DFT results

compound; symmetry; functional; result
RbTl2ScBr6; R-3, No. 148; r2SCAN+rVV10; "zz component of the Sc electric-field-gradient tensor in its principal axis system 0.075 ×10²¹ V/m²; asymmetry parameter of the electric field gradient at Sc 0.00; modulus of the scandium nuclear quadrupole coupling e²Qq/h 0.399 MHz; highest zero-field quadrupole resonance frequency of the Sc nuclei 0.085 MHz; zz component of the Br electric-field-gradient tensor in its principal axis system 9.70 ×10²¹ V/m²; asymmetry parameter of the electric field gradient at Br 0.51"
C17H18N2O2; P-1, No. 2; r2SCAN+rVV10; calculated E_gap 2.8 eV
Fe2CoAlC; P4/mmm, No. 123; r²SCAN; ΔEf 0.0 eV per atom
YCu2Sb2O4S2; I4/mmm; r2SCAN+rVV10; "Y 4d contribution to N(EF) in states per eV per Y atom 0.011; Cu 3d contribution to N(EF) in states per eV per Cu atom 0.49; Sb 5s contribution to N(EF) in states per eV per Sb atom 0.043; Sb 5p contribution to N(EF) in states per eV per Sb atom 0.039; O 2p contribution to N(EF) in states per eV per O atom 0.020; S 3p contribution to N(EF) in states per eV per S atom 0.62"
Sr3Au2Sn4; C2/m, No. 12; r²SCAN; 46 component of the elastic stiffness tensor in Voigt notation -3.9 GPa
CuSeF; P2/m; r²SCAN; largest sphere-integrated spin magnetisation 0.22 μ_B
Ca2Au4Al3; Cmce, No. 64; r²SCAN; "average net Bader charge per Ca atom 1.42 e; average net Bader charge per Au atom -1.89 e; average net Bader charge per Al atom 1.57 e"
K2GeTe3O12; R-3m; HSE; calculated E_gap 2.7 eV
Fe3Co; I4/mmm, No. 139; r²SCAN; "bare conduction-electron plasma energy Ep 5.90 eV; energy of the lowest plasmon mode 7.05 eV; localised surface plasmon Q factor (−ε1/ε2) for 633 nm light 0.13; percentage of solar radiation absorbed by an opaque slab 38 %; luminous transmittance T_lum for a 10 nm thin film 23 %; hyperbolic spectral bandwidth Δ(ħω) 0.00 eV"
Sr4Bi2S; Cmce; r2SCAN+rVV10 shifted to the HSE06 gap; "long-wavelength refractive index 2.95; electronic contribution to the dielectric constant 8.71; 589 nm refractive index 3.59; long-wavelength Δn 0.159; birefringence at a wavelength of 589 nm 0.483; lowest photon energy with direct absorption coefficient α_dir ≥ 1 μm⁻¹ 1.22 eV"
AcTeCl; Pnma; r2SCAN+rVV10 shifted to the HSE06 gap; "calculated excess of the optical onset over the energy gap 0.75 eV; lowest photon energy with direct absorption coefficient α_dir ≥ 10 μm⁻¹ 3.45 eV; direct contribution to the absorption coefficient at 589 nm 0.00 per μm; ideal solar cell efficiency for a 0.5 μm thick absorber with direct absorption only 7.2 %"
bismuth pyrotitanate; Ima2, No. 46; r²SCAN; cell volume per atom 13 A^3/atom